First-principles data

With PBEsol, we obtain for Ag$_{5}$MgCa [I$\bar{4}$m2] a density of states within about 0.4 eV of the Fermi level of 0.362 states/eV per atom.
With N12, we obtain for a neutral O vacancy (3-fold site) in RbAmCO5 [P63/mmc] (48-atom cell) (remark: doubtful) a density of states within about 0.4 eV of the Fermi level of 0.441 states/eV per atom and a spin polarisation near the Fermi level of 100 %.
Calculations on a neutral Sc-on-Ni antisite in ScNi2P2 [I4/mmm] (25-atom cell) with HISS yield a density of states within about 0.4 eV of the Fermi level of 0.232 states/eV per atom.
With r2SCAN, we obtain for the $\mathrm{W_{Ta}}$ defect (next to 5 Si, 2 Ta and 8 V) in ordered Ta$_{1.5}$Nb$_{0.5}$V$_{3}$Si$_{3}$ [Amm2] (1/6 substitution) a density of states within about 0.4 eV of the Fermi level of 0.656 states/eV per atom.
Calculations on a neutral Ar interstitial in LaPt2Zn4 [P42/mnm] (28-atom cell) with PBEsol yield a density of states within about 0.4 eV of the Fermi level of 0.349 states/eV per atom.
Calculations on N substituting for C in Zr6InC [R-3] (1 in 4) with HISS yield a density of states within about 0.4 eV of the Fermi level of 0.579 states/eV per atom.
With PBEsol, we obtain for ordered WRu$_{3}$Si$_{1.5}$Ge$_{0.5}$ [I4mm] a density of states within about 0.4 eV of the Fermi level of 0.444 states/eV per atom and an energy of mixing from WRu3Si2 and WRu3Ge2 in the P4/mmm structure of 9.312 meV/atom.
With vdW-DF3-opt1, we obtain for a neutral P-on-Pt antisite (next to 3 Sb) in La2Pt2SbP [P3m1] (24-atom cell) a density of states within about 0.4 eV of the Fermi level of 0.477 states/eV per atom.
Calculations on the $\mathrm{Ru_{Ge}}$ defect in dinickel germanide [P6$_{3}$/mmc] (1/12 substitution) with HSE06 (remark: doubtful: the cell isn't fully relaxed) yield a density of states within about 0.4 eV of the Fermi level of 0.288 states/eV per atom, a spin polarisation near the Fermi level of -14.08 %, a net spin moment of the cell of 12.54 μB and a largest spin moment on one atom of 2.191 μB.
Calculations on the $\mathrm{Li_{Si}}$ defect (next to 1 C) in Ge$_{5}$Si$_{2}$C$_{9}$ [Pm] (with 12.5% lithium) with PBEsol yield a density of states within about 0.4 eV of the Fermi level of 0.162 states/eV per atom.
Calculations on Pd3In7 [Im-3m] with r2SCAN+rVV10 yield a density of states within about 0.4 eV of the Fermi level of 0.211 states/eV per atom.
Calculations on the neutral $\mathrm{V_{Sb}}$ defect (5-fold site) in CaSb$_{3}$ [C2/m] (32 atoms per supercell) with PBEsol yield a density of states within about 0.4 eV of the Fermi level of 0.332 states/eV per atom.